When indium gallium arsenide (InGaAs2) (#156) (-1.5% equibiaxial strain in (0001)) is calculated with PBE, the lowest optical-branch frequency at the BZ center (negative for an imaginary mode) is 43.32 cm⁻¹.

We ran PBEsol on Zn4Te3Se (#215) and found that its lowest optical-branch frequency at the BZ center (negative for an imaginary mode) is 52.79 cm⁻¹ and its optical birefringence (extraordinary minus ordinary) is 0.000.